DFT results

SnPdCa₂ (space group P4/mmm)
functional: PET-OMAD-S (machine-learned potential)
elastic stiffness c44: 32.40 GPa
Poisson's ratio (Voigt–Reuss–Hill average): 0.275
polycrystalline longitudinal elastic wave velocity vl: 3.886 km/s
transverse acoustic velocity vT in polycrystalline form: 2.165 km/s
ΘD (elastic): 249.7 K

KCs₂OI (space group P4/mmm)
functional: SevenNet-l3i5 (machine-learned potential)
elastic stiffness c44: 9.86 GPa
Poisson's ratio (Voigt–Reuss–Hill average): 0.280
polycrystalline longitudinal elastic wave velocity vl: 2.774 km/s
transverse acoustic velocity vT in polycrystalline form: 1.532 km/s
ΘD (elastic): 150.0 K

Pd₂HfMg (space group P4/mmm)
functional: MACE-MPA-0 (machine-learned potential)
elastic stiffness c44: 44.66 GPa
Poisson's ratio (Voigt–Reuss–Hill average): 0.319
polycrystalline longitudinal elastic wave velocity vl: 3.497 km/s
transverse acoustic velocity vT in polycrystalline form: 1.802 km/s
ΘD (elastic): 231.2 K

RhAg₂RbF₆ (space group R3̄)
functional: SevenNet-l3i5 (machine-learned potential)
elastic stiffness c44: 11.02 GPa
Poisson's ratio (Voigt–Reuss–Hill average): 0.377
polycrystalline longitudinal elastic wave velocity vl: 3.164 km/s
transverse acoustic velocity vT in polycrystalline form: 1.406 km/s
ΘD (elastic): 181.7 K

CuSnAs2 (space group I-42d)
functional: MACE-MPA-0 (machine-learned potential)
elastic stiffness c44: 26.19 GPa
Poisson's ratio (Voigt–Reuss–Hill average): 0.349

AlV₄TiC₂ (space group P6̄m2)
functional: MACE-MPA-0 (machine-learned potential)
elastic stiffness c44: 40.19 GPa
Poisson's ratio (Voigt–Reuss–Hill average): 0.366
polycrystalline longitudinal elastic wave velocity vl: 7.488 km/s
transverse acoustic velocity vT in polycrystalline form: 3.444 km/s
ΘD (elastic): 499.1 K

CoNiTa (space group P6₃/mmc)
functional: MACE-MPA-0 (machine-learned potential)
elastic stiffness c44: 50.73 GPa
Poisson's ratio (Voigt–Reuss–Hill average): 0.375
polycrystalline longitudinal elastic wave velocity vl: 5.240 km/s
transverse acoustic velocity vT in polycrystalline form: 2.344 km/s
ΘD (elastic): 334.4 K

NbTiSi₃C₅ (space group P3m1)
functional: SevenNet-0 (machine-learned potential)
elastic stiffness c44: 56.30 GPa
Poisson's ratio (Voigt–Reuss–Hill average): 0.338
polycrystalline longitudinal elastic wave velocity vl: 8.453 km/s
transverse acoustic velocity vT in polycrystalline form: 4.181 km/s
ΘD (elastic): 616.1 K

Bi₂SnPbK₂ (space group P3m1)
functional: PET-OMat-S (machine-learned potential)
elastic stiffness c44: 9.72 GPa
Poisson's ratio (Voigt–Reuss–Hill average): 0.268
polycrystalline longitudinal elastic wave velocity vl: 2.373 km/s
transverse acoustic velocity vT in polycrystalline form: 1.335 km/s
ΘD (elastic): 128.2 K

Mg₅SSeTe₃ (space group R3m)
functional: MACE-MPA-0 (machine-learned potential)
elastic stiffness c44: 11.55 GPa
Poisson's ratio (Voigt–Reuss–Hill average): 0.350
polycrystalline longitudinal elastic wave velocity vl: 4.338 km/s
transverse acoustic velocity vT in polycrystalline form: 2.086 km/s
ΘD (elastic): 223.3 K

Cs2AuBr (space group Fm-3m)
functional: GGA-PBEsol
elastic stiffness c44: 9.34 GPa
Poisson's ratio (Voigt–Reuss–Hill average): 0.240
polycrystalline longitudinal elastic wave velocity vl: 2.145 km/s
transverse acoustic velocity vT in polycrystalline form: 1.255 km/s
ΘD (elastic): 123.7 K

K3In2Cl5 (space group I4/mmm)
functional: PET-OMat-S (machine-learned potential)
elastic stiffness c44: 5.25 GPa
Poisson's ratio (Voigt–Reuss–Hill average): 0.289
polycrystalline longitudinal elastic wave velocity vl: 3.155 km/s
transverse acoustic velocity vT in polycrystalline form: 1.720 km/s
ΘD (elastic): 178.1 K

CsBrF2 (space group P63/mmc)
functional: LDA
elastic stiffness c44: -1.44 GPa

PtNb₇ (space group P4/mmm)
functional: GGA-PBEsol
elastic stiffness c44: 65.39 GPa
Poisson's ratio (Voigt–Reuss–Hill average): 0.343
polycrystalline longitudinal elastic wave velocity vl: 5.383 km/s
transverse acoustic velocity vT in polycrystalline form: 2.629 km/s
ΘD (elastic): 340.9 K

B5P3AsSb (space group R3m)
functional: MACE-MPA-0 (machine-learned potential)
elastic stiffness c44: 66.32 GPa
Poisson's ratio (Voigt–Reuss–Hill average): 0.289
estimated Vickers hardness (empirical correlation): 11.11 GPa
polycrystalline longitudinal elastic wave velocity vl: 7.649 km/s
transverse acoustic velocity vT in polycrystalline form: 4.164 km/s
ΘD (elastic): 581.6 K

RhYLiSb (space group F4̄3m)
functional: GGA-PBEsol
elastic stiffness c44: 69.17 GPa
Poisson's ratio (Voigt–Reuss–Hill average): 0.276
polycrystalline longitudinal elastic wave velocity vl: 4.920 km/s
transverse acoustic velocity vT in polycrystalline form: 2.735 km/s
ΘD (elastic): 348.3 K